formula & symmetry & system & lab value & functional & computed electronic band gap [eV] \\
\hline
tetragonal CaSiO$_3$ perovskite & I4/mcm & - & - & HSE06 & 5.98 \\
WLi$_2$O$_4$ & R$\bar{3}$ & - & optical gap = 4.1 eV (direct-transition Tauc fit, Kubelka-Munk Tauc plot) & PBE0 & 7.67 \\
SnGe$_2$O$_6$ & C2/c & start: r²SCAN & - & GW (G₀W₀@r²SCAN) & 5.32 \\
anatase TiO$_2$ & - & - & band gap = 3.2 eV (anatase, bulk value) & HSE06 & 3.71 \\
β-Mo$_2$HfO$_8$ & C2/c & - & - & r2SCAN & 3.32 \\
Hf$_4$Lu$_2$BaS$_{12}$ & P1 & nonmagnetic calculation & - & r²SCAN+rVV10 & 1.94 \\
AlLaSr$_2$O$_5$ & C2 & - & - & r²SCAN0 & 6.40 \\
InSbO$_3$ & R$\bar{3}$ & - & - & HSE06 & 4.06 \\
Cd$_8$Hg$_2$Au$_4$Pd$_3$Rh$_2$ & Cmmm & - & - & r2SCAN & 0.00 \\
MnZnCa$_2$O$_5$ & Ima2 & - & - & SCAN & 1.17 \\
HgZnSeS & R3m & - & - & HSE06+D3 & 1.28 \\
Pt$_4$CuCs$_7$Br$_8$Cl$_{16}$ & Cmm2 & - & - & HSEsol & 1.61 \\
K4Ba(CN2)2S & I4/mmm & - & - & r2SCAN & 2.97 \\
Cd2GeI4Cl2 & P-3m1 & - & - & r²SCAN+rVV10 & 1.74 \\
Sr$_{23}$SiO$_{24}$ & Cm & - & - & G0W0 with spin-orbit coupling & 2.95 \\
HgWV & Pbcm & - & - & r2SCAN & 0.00 \\